Simulation summary

PW91 run on MoNb4N5 in R-3m, no. 166, at 5 GPa (remark: doubtful) finished: DOS near EF (about ±0.2 eV) = 0.486 states/eV per atom
LDA run on Bi4Mn2MgCa in Pmm2, no. 25 (remark: doubtful) finished: DOS near EF (about ±0.2 eV) = 0.505 states/eV per atom
PBEsol run on Hf4CrN5 in I4/m, -1% biaxial strain in the (001) plane finished: DOS near EF (about ±0.2 eV) = 0.347 states/eV per atom, spin polarization P close to the Fermi level = 7.24 %, largest atomic spin magnetic moment = 1.908 Bohr magnetons, strain energy = 4.870 meV per atom, mean in-plane normal stress in the tension-positive convention = -7.335 GPa
PBE run on D022 Pd3V in I4/mmm, no. 139 finished: DOS near EF (about ±0.2 eV) = 0.825 states/eV per atom, average Fermi velocity = 2.950 10⁵ m/s, spin polarization P close to the Fermi level = 27.69 %, largest atomic spin magnetic moment = 0.461 Bohr magnetons
WC run on TaZrPb2O6 in P4/mmm, no. 123 finished: DOS near EF (about ±0.2 eV) = 0.430 states/eV per atom
r2SCAN run on W2Hf in Fd-3m, no. 227, fixed HfV2 cell finished: DOS near EF (about ±0.2 eV) = 0.382 states/eV per atom
PBEsol run on Pb2W in P6222, no. 180 finished: DOS near EF (about ±0.2 eV) = 0.711 states/eV per atom
PBEsol run on MoPbS4 in Cmmm, no. 65 finished: DOS near EF (about ±0.2 eV) = 0.540 states/eV per atom, spin polarization P close to the Fermi level = 11.74 %, largest atomic spin magnetic moment = 0.420 Bohr magnetons